DFT results

According to HSE06 on r²SCAN+rVV10 geometries, an unsupported (001) nanosheet comprising 6 cationic layers of orthorhombic Pca21-HfO₂ (polar axis c, with 1 × (3 O replaced by 2 N) on each face per 26 Å² cell, faces named by its polarization as cut) (remark: not checked against measurements; the film left that phase as it relaxed, and what it became depends on the search; the k-mesh can miss a band edge) has an ionisation energy of the positively polarised face of 7.62 eV, an ionisation energy I of the surface with negative bound charge of 6.18 eV, a depth of the conduction band minimum below the vacuum level of the positive polar face of 3.79 eV, a depth of the conduction band minimum below the vacuum level of the negative polar face of 2.35 eV and a calculated bandgap (counting any surface states) of 3.83 eV.

At the PBEsol with a finer k-mesh on r²SCAN+rVV10 geometries level, a Pca2_1 Hf₀.₅Zr₀.₅O₂(001) ferroelectric capacitor with Si-terminated MoSi₂(001) electrodes under short-circuit boundary conditions (8 cation planes thick, ordered alloy, tetragonal MoSi2 strained to fit the film, abrupt single-domain model, polarization counted from cubic fluorite) (remark: the same calculation in HSE06 missed its lab check) shows an electron barrier height for polarization directed away from the interface of 1.29 eV, a Φn (P pointing toward the interface) of 1.94 eV, a Schottky barrier for holes ΦBp (P away from the contact) of 2.77 eV and a depth of the valence-band maximum below the electrode Fermi level (P toward the interface) of 2.13 eV.

At the r²SCAN+rVV10 level, substitutional O₂ at the S site in a freestanding GaS monolayer (remark: such values missed their lab check) shows a (0/-) level relative to the valence band maximum of 3.05 eV, a (0/-) level's depth below the conduction band minimum of -0.24 eV and a (0/-1) charge transition level relative to the vacuum level of -3.45 eV.

At the optB88-vdW//rev-vdW-DF2 level, the SiF₃CH₃* → SiF₂CH₃* + F* step on ruthenium/silicon-terminated CsCl-type RuSi(110) (remark: not checked against measurements) shows a reaction energy relative to isolated adsorbed species, without coadsorbate interactions of -0.08 eV.

At the LAK + Boltzmann transport with a constant relaxation time level, CuBi (Pmma) (structure optimized with r2SCAN, axes chosen so that c > a > b) (remark: the same calculation in r2SCAN missed its lab check on Hall coefficients for a constant mean free path; without dispersion, so weakly bound layers or chains may lie too far apart; so anisotropic that a polycrystal's value can lie far from the mean) shows a weak-field ordinary Hall coefficient at 295 K with the magnetic field along the a axis of 3.01 ×10⁻¹⁰ m³/C, a low-field Hall coefficient R0 for H ∥ b at T = 295 K of -8.32 ×10⁻¹⁰ m³/C, an ordinary Hall resistivity per unit field ρH/B at 295 K for weak B along c (negative for electron-like conduction) of 0.648 ×10⁻¹⁰ m³/C and a directional mean of the ordinary Hall coefficient for ωcτ ≪ 1 at 295 K (RH < 0 for electrons) of -1.55 ×10⁻¹⁰ m³/C.

At the PBEsol ΔSCF on r²SCAN+rVV10 geometries level, an N atom (in C6H15HfN2; bonded to 2 C and Hf) of the adsorbed product of the step O-Hf(NEtMe)3* → O-Hf(NEtMe)(NMeCHMe)* + HNEtMe (earlier: Hf(NEtMe)4 binds at O-H and loses NEtMe as HNEtMe) on α-cristobalite SiO2(101) with 4.9 single silanols per nm² (coverage 0.61 per nm²) (remark: not checked against measurements; the product may have lower forms) shows a N 1s core-level shift relative to N bonded to 2 C and one Hf in gas-phase Hf(NEtMe)4 of -0.20 eV.

According to RPBE, a 3-atom Cu cluster on Ru(0001), with a full layer of H in fcc hollows (minimum-energy configuration found, non-reacted with the surface) (remark: the same calculation in r2SCAN+rVV10 missed its lab check) has an energy gain per atom on clustering of isolated adatoms (positive if clustering is favorable) of 0.37 eV, a formation energy per atom relative to the bulk metal of 0.78 eV and a cluster binding energy per atom with respect to atoms in vacuum (> 0 if bound) of 2.26 eV.

According to HSE06, N on C's site next to P on C's site in 4H-SiC (P63mc) (4H polytype, charge +1, spin 1/2, on the hexagonal site of C and the hexagonal site of C, about C1 symmetry, nucleus: Si with 4 C at 1.87 to 1.89 Å, 2.76 Å from the atom with the most spin) (remark: sensitive to the k-mesh) has an integrated spin magnetization in the atom's Voronoi volume of 0.047 electrons, an integrated s spin density inside the atomic PAW sphere of 0.003 electrons, a Np↑ − Np↓ in the atom's PAW sphere of 0.002 electrons and a d-orbital spin population in the atom's PAW sphere of 0.009 electrons.

According to r²SCAN, a native oxygen interstitial in bixbyite diindium trioxide (Ia-3) (net magnetization 1 μB (q = -1), 0 μB (q = -2)) (remark: one charge is never the lowest (negative U); the host also self-traps holes; such barriers missed their lab check, and real ones can be far lower) has a Marcus activation energy for hole capture by the defect in charge state -2 of 0.06 eV.

According to r²SCAN, the CoSi₂(111)/3C-SiC(111) coincidence interface (Si/Si termination) containing interstitial H (lowest-energy site, one solute atom per 1.10 nm², 9:13 surface unit cell match, twist angle 13.9°, SiC strain 1.5% and 1.5%) (remark: an idealized interface, with no sites tried inside the SiC) has a shortest H-Si distance from the solute of 1.45 Å, a Bader charge on the H solute atom of -0.74 e and an atomic volume of the H solute (Voronoi) of 10.9 Å^3.

According to transition-state theory on rev-vdW-DF2//r²SCAN+rVV10, isopropoxodimethylaluminium adsorbed on a full inhibitor layer of butanethiol (bound by BuSH → C4H9* + S* + ½ H2; 2.7 per nm²), less one molecule per cell, on clean tungsten (110) surface (slab cell with a surface area of 1.48 nm²) (remark: not checked against measurements; with estimated vibrations) has an Arrhenius activation energy of molecular desorption at 250 °C of 2.07 eV, a log10[k_des,mol (s⁻¹)] at 150 °C of -4.8, a log10[k_des,mol (s⁻¹)] at 250 °C of 0.0 and a log10[k_des,mol (s⁻¹)] at 350 °C of 3.2.

At the RPBE//rev-vdW-DF2 level, breakdown of CH₂OH already adsorbed on Ni/Si-terminated NiSi(111) into CH₂* and OH* shows an intrinsic activation energy of the surface step, from the adsorbed reactant of 0.65 eV.

According to CCSD(T)//ωB97X-D3(BJ), the gas-phase dissociative electron attachment e⁻ + SbMe2(NCO) → SbMe(NCO)⁻ + CH3 (remark: not checked against measurements) has a 0 K thermochemical threshold energy of 0.95 eV.

According to HSE06 on r²SCAN+rVV10 geometries, a freestanding anatase (I41/amd) TiO₂ (112) slab with 6 cation layers (2 N substituted for 3 O, 1× per 29 Å² surface cell on each side) (remark: not checked against measurements; these methods wrongly put other TiO2 phases below rutile) has an energy relative to the bulk rutile (P42/mnm) phase and free NH3 and H2O at 0 K of 1006.6 meV per cation and a total energy of the uncleaved crystal relative to that of bulk rutile (space group P42/mnm) of -91.7 meV per cation.

According to PBEsol, RbIn₄ (I4/mmm) (after r2SCAN structural relaxation) has a ⟨vF⟩ of 8.82 ×10⁵ m/s.

At the PBEsol + defect scattering theory level, Zn on Si's site in TiSi2 (Fddd) (with a the shortest axis and c the longest) (remark: not checked against measurements) shows a direction-averaged residual resistivity per atomic percent in the dilute limit of 7.73 μΩ cm per at.%.

According to HSE06-D3//r²SCAN+rVV10, SiH₂I₂/Si(100)-(2×1) with OH and H on opposite ends of each dimer and every OH on the same side of the row (adsorbed without dissociation, 0.85/nm²) (remark: not checked against measurements) has an adsorption energy (negative if bound) of -0.69 eV.

At the rev-vdW-DF2 level, the reaction CH2NH2* → CHNH2* + H* on Si-terminated ZrSi2(021) (axes c < a < b) (remark: this method missed its lab check) shows an intrinsic activation energy of the surface step, from the adsorbed reactant of 1.21 eV.

At the PBE0-D3(BJ) on r²SCAN+rVV10 geometries level, one HF molecule in a-SiN:H with 20 at.% H (Si₄₄N₆₂H₂₆ model) (deepest energy well in a single cell, centered 1.92 Å from the closest atom of the undisturbed matrix, with a closest contact of 1.45 Å between H and N) (remark: not checked against measurements; the glass is a bond-switching model; for the intact gas, which may also react with the glass) shows a gas insertion energy E_ins (w.r.t. the free gas, negative for binding) of -0.70 eV.

At the CCSD(T) with measured sublimation enthalpies level, MoOCl₄(g) + 1/2 CH₃CH(CH₃)OH(g) → Mo(s) + 3/2 CO(g) + 4 HCl(g) shows a 298 K reaction enthalpy of 1.31 eV.

According to r²SCAN, the CsCl-type NiAl(110) / C54 TiSi2(001) junction (bottom layer first, surface-cell ratio 8:5, at most 1.9% strain, each crystal's close-packed direction rotated by 24° relative to that of the one below, lattice parameters ordered a < b < c) (remark: an idealized interface) has an interlayer spacing (between the lower NiAl and the upper TiSi2) of 2.16 Å, a minimum Al–Si separation between the underlying NiAl and the overlying TiSi₂ of 2.47 Å, a minimum Al–Ti separation between the underlying NiAl and the overlying TiSi₂ of 2.88 Å, a minimum Ni–Si separation between the underlying NiAl and the overlying TiSi₂ of 2.30 Å and a minimum Ni–Ti separation between the underlying NiAl and the overlying TiSi₂ of 2.42 Å.

According to RPBE on r²SCAN geometries, a hafnium substitutional on aluminum in titanium trialuminide (I4/mmm) (most stable of the symmetry-inequivalent sites) (remark: not checked against measurements) has a dissolution energy of Hf with elemental bulk Hf and Al as reference states of 0.52 eV.

At the HSE06-D3(BJ)//r²SCAN+rVV10 level, the reaction Mg(hfac)2* → Mg vacancy + Mg(hfac)2(g) at a top Mg atom (originally bonded to 5 F) on MgF₂(110) surface (A = 1.58 nm² per surface cell) (remark: not checked against measurements; a state may be metastable) shows an E_des of the etch product of 3.98 eV.

At the PBEsol level, Sn on Co's site in hcp Co (P63/mmc) shows a local moment of the impurity atom of -0.1 μ_B and a change in total magnetic moment due to the defect of -3.8 μ_B.